Simulation summary

At the DFT-HSE06 level, C on N's site next to interstitial H in β-Si3N4 (space group P63/m) (in its lowest form at each charge) (remark: the pair may not be bound; its two charges lie on unlike sites or axes; a charge isn't stable at this strain; not checked against measurements) shows a Fermi level above EV at which the stable charge state changes between +2 and 0, with -2% biaxial strain in the (001) plane of -0.120 eV.
At the DFT-HSE06 level, F on O's site next to interstitial H in HfO2 (space group Pca21) (in its lowest form at each charge) (remark: it may have changed its form; not checked against measurements) shows a Fermi level above EV at which the stable charge state changes between 0 and -2, with -2% biaxial strain in the (001) plane of 5.368 eV.
At the DFT-HSE06 level, the N-H pair (N(O)–H(i)) in baddeleyite (zirconia) (lowest-energy configuration for each charge state) (remark: the pair may not be bound; its two charges lie on unlike sites or axes; it may have changed its form; not checked against measurements) shows a Fermi level above EV at which the stable charge state changes between 0 and -2, with -2% biaxial strain in the (001) plane of 4.611 eV.